First-principles data

Task: estimate the r²SCAN + spin-orbit coupling result for orthorhombic Ta2Pt3Se8 (No. 55).
Answer: valence-band spin-splitting energy 0.00 meV, k-linear spin-splitting coefficient of the valence band 0.00 eV Å, conduction band spin-splitting energy 0.00 meV and coefficient α of the linear-in-k spin splitting in the conduction band 0.00 eV Å

Task: estimate the r²SCAN + spin-orbit coupling result for orthorhombic RbPbRhF6 (No. 74).
Answer: valence-band spin-splitting energy 0.00 meV, k-linear spin-splitting coefficient of the valence band 0.00 eV Å, conduction band spin-splitting energy 0.00 meV and coefficient α of the linear-in-k spin splitting in the conduction band 0.00 eV Å

Task: estimate the r²SCAN + spin-orbit coupling result for monoclinic Ba2Bi2O2Se3 (No. 12).
Answer: valence-band spin-splitting energy 0.00 meV, k-linear spin-splitting coefficient of the valence band 0.00 eV Å, conduction band spin-splitting energy 0.00 meV and coefficient α of the linear-in-k spin splitting in the conduction band 0.00 eV Å

Q: What does r²SCAN + spin-orbit coupling give for monoclinic C5H4ClNO2 (No. 14)?
A: The valence-band spin-splitting energy is 0.00 meV, the k-linear spin-splitting coefficient of the valence band is 0.00 eV Å, the conduction band spin-splitting energy is 0.00 meV and the coefficient α of the linear-in-k spin splitting in the conduction band is 0.00 eV Å.

Q: What does r²SCAN + spin-orbit coupling give for orthorhombic CaSn4Te5 (No. 71)?
A: The valence-band spin-splitting energy is 0.00 meV, the k-linear spin-splitting coefficient of the valence band is 0.00 eV Å, the conduction band spin-splitting energy is 0.00 meV and the coefficient α of the linear-in-k spin splitting in the conduction band is 0.00 eV Å.

Q: What does r²SCAN + spin-orbit coupling give for orthorhombic Na2AgAsO4 (No. 31)?
A: The valence-band spin-splitting energy is 33 meV and the conduction band spin-splitting energy is 0.00 meV.

Q: What does r²SCAN + spin-orbit coupling give for K2MgSi3O8 (P1)?
A: The valence-band spin-splitting energy is 2 meV and the conduction band spin-splitting energy is 0.00 meV.

Task: estimate the r²SCAN + spin-orbit coupling result for monoclinic Cs4B2S5 (No. 8).
Answer: valence-band spin-splitting energy 5 meV and conduction band spin-splitting energy 0.00 meV